Simulation summary

| Crystal | Space group | experimental value | Theory | a [Å] | Density [g/cm^3] | Nearest-neighbor distance averaged over all atoms [Å] | Shortest center-to-vertex distance in the Cd coordination polyhedron [Å] | Longest Cd bond length in the first coordination shell [Å] |
|---|---|---|---|---|---|---|---|---|
| spinel cadmium indium oxide | Fd-3m | a = 9.167 Å (spinel), density 6.92 g/cm³ (spinel, powder) | GGA-PBEsol | 9.180 | 6.974 | 2.184 | 2.195 | 2.195 |